{"compound": "Mo4Li3O5N3", "space_group": "C2/m, #12", "system": "gap: HSE06, wavelength: 589, thickness: 500", "method": "r²SCAN", "calculated Kane parameter Ep for the transition across the lowest direct bandgap [eV]": 0.85}
{"compound": "wurtzite MgTe", "space_group": "P6_3mc, #186", "system": "gap: G0W0, wavelength: 589, thickness: 500", "method": "r2SCAN+rVV10", "calculated Kane parameter Ep for the transition across the lowest direct bandgap [eV]": 13.57}
{"compound": "Al4Cd7CaAs4S8", "space_group": "R3m, #160", "system": "gap: HSE06, wavelength: 589, thickness: 500", "method": "r2SCAN+rVV10", "calculated Kane parameter Ep for the transition across the lowest direct bandgap [eV]": 3.39}
{"compound": "CuAs2", "space_group": "P2_1/c, #14", "system": "gap: HSE06, wavelength: 589, thickness: 500", "method": "r²SCAN", "calculated Kane parameter Ep for the transition across the lowest direct bandgap [eV]": 0.79}
{"compound": "Be5Zn7Si6O24", "space_group": "P1, #1", "system": "gap: HSE06, wavelength: 266, thickness: 500", "method": "r²SCAN", "calculated Kane parameter Ep for the transition across the lowest direct bandgap [eV]": 0.38}
{"compound": "Ba3P2F4", "space_group": "C222", "system": "gap: HSE06, wavelength: 589, thickness: 500", "method": "r²SCAN", "calculated Kane parameter Ep for the transition across the lowest direct bandgap [eV]": 0.54}
{"compound": "Sr2SnI3", "space_group": "P-3m1", "system": "gap: HSE06, wavelength: 589, thickness: 500", "method": "r2SCAN+rVV10", "calculated Kane parameter Ep for the transition across the lowest direct bandgap [eV]": 0.01}
{"compound": "GaYBa2Te5", "space_group": "Cmc2_1, #36", "system": "gap: G0W0, wavelength: 589, thickness: 500", "method": "r²SCAN", "calculated Kane parameter Ep for the transition across the lowest direct bandgap [eV]": 0.37}
{"compound": "YLa3O6", "space_group": "C2/m, #12", "system": "gap: HSE06, wavelength: 420, thickness: 500", "method": "r²SCAN", "calculated Kane parameter Ep for the transition across the lowest direct bandgap [eV]": 0.01}
{"compound": "Sb2O5", "space_group": "C2/c, #15", "system": "gap: G0W0, wavelength: 589, thickness: 500", "method": "r²SCAN", "calculated Kane parameter Ep for the transition across the lowest direct bandgap [eV]": 0.00}